DFT results

At the DFT-PBE level, Cr<sub>4</sub>Zr<sub>4</sub>Si<sub>7</sub> in #139 shows a lattice parameter a of 13.34 Å and a lattice parameter c of 5.065 Å.

At the DFT-PBEsol level, Ni<sub>4</sub>CuIn<sub>5</sub> in #83 shows a DOS near E<sub>F</sub> (about ±0.2 eV) of 0.366 states/eV per atom.

At the PET-OMat-S (machine-learned potential) level, CaMnFeP<sub>2</sub> in #119 shows a cell volume per atom of 15 Å3/atom.

According to DFT-r2SCAN, Ba<sub>2</sub>SrVO<sub>5</sub> in #140 has a net magnetic moment μ of 0.0 μB per atom.

At the DFT-r2SCAN level, ordered In<sub>0.5</sub>Ga<sub>0.5</sub>S in #123 shows a formation energy per atom of -0.5 eV atom⁻¹.

At the DFT (LDA) level, MnFe3Ge8 in C222 shows a cell volume per atom of 13 Å3/atom.

At the DFT (LDA) level, ordered BeS<sub>0.8</sub>Se<sub>0.2</sub> in #119 shows a Debye temperature from elastic wave velocities of 661.1 K.

According to PBE0@PBE, ordered Si<sub>0.5</sub>Ge<sub>0.5</sub> in #12 ((100) in-plane biaxial strain of -0.75%) has a theoretical min. direct gap of 1.900 eV.

At the PET-MAD-S 1.6 (machine-learned potential) level, ordered Sc<sub>0.6</sub>Al<sub>0.4</sub>N in #139 shows a cell volume per atom of 10 Å3/atom.

At the DFT-PBE level, ordered Sn<sub>0.5</sub>Si<sub>0.5</sub>O<sub>2</sub> in #22 shows a lattice parameter a of 5.180 Å, a b of 10.17 Å, a lattice parameter c of 16.21 Å, a density of 3.280 g/cm^3, a mean nearest-neighbor separation of 1.736 Å and a shortest O nearest-neighbour distance of 1.626 Å.

At the DFT-PBEsol level, hafnium diboride in #191 (fixed NbB<sub>2</sub> cell) shows a DOS near E<sub>F</sub> (about ±0.2 eV) of 0.094 states/eV per atom.

At the PET-OMAD-S (machine-learned potential) level, ZrNb3Si4 in Pmm2 (remark: without LO-TO splitting) shows a highest Γ-point phonon frequency of 431 cm-1.